At the r2SCAN meta-GGA level, AlPtMnTi [F-43m] shows a mean electron mass of 0.94 m_e.

At the r2SCAN meta-GGA level, BaRhPb3 [I4mm] shows an elastic constant C33 of 84.65 GPa, an elastic constant C44 of 17.83 GPa, a Poisson's ratio (Hill average) of 0.326, a longitudinal speed of sound in a polycrystal of 2.965 km/s, a transverse speed of sound in a polycrystal of 1.508 km/s and an elastic Debye temperature of 163.3 K.

At the HSEsol level, CaSr2Se3 [Cmcm] (+2.25% shear deformation between [001] and [010]) shows a computed band gap of 2.52 eV.

At the PBEsol+DMFT level, CaRuFeP2 [I-4m2] shows a largest lasting moment of a d shell in the paramagnet of 0.155 μB, a largest instantaneous moment of a d shell of 1.681 μB and a mass enhancement of the quasiparticles of 1.218.